DFT results

compound  system  theory  remark  result
amorphous In-Ga oxide (In:Ga = 1:5)  Ga atom (neighbours O at 1.93, 1.94, 1.97, 1.97 and 1.98 Å; nearest metal Ga at 2.84 Å; 2.22 Å from the defect) at interstitial H (charge 0; as unbonded H; nearest metals Ga at 2.2 Å, Ga at 2.9 Å, Ga at 3.0 Å, Ga at 3.1 Å and Ga at 3.1 Å)  LAK on r2SCAN geometries  a learned potential made the glass; this form is never the stable one in HSE06  Ns↑ − Ns↓ in the atom's PAW sphere -0.006 electrons; p contribution to the atom's net spin in its projector augmented-wave (PAW) sphere 0.001 electrons; nd↑ − nd↓ in the atom's PAW sphere 0.011 electrons
Ga + Cd system (two neutral atoms in free space)  lowest electronic state found, relative to the separated-atom limit  scalar-relativistic CCSD(T)  not checked against measurements  interaction energy at a separation of 0.8 Å 428.1 eV; interaction energy at a separation of 0.9 Å 271.8 eV; interaction energy at a separation of 1 Å 172.4 eV; interaction energy at a separation of 1.1 Å 107.7 eV; interaction energy at a separation of 1.2 Å 68.00 eV; interaction energy at a separation of 1.3 Å 43.64 eV